Calculated properties

Compound, Space group, Case, Method, Remark, Mean electron effective mass [m_e]
weberite-type La3NbO7, Pnma, "ε_biax = +2.4% in the (100) plane, all other strains zero", PBEsol, doubtful, 1.44
C2As2F12N2Te4, P21/c, at 0.5 GPa, HSE06+D3, doubtful, 2.89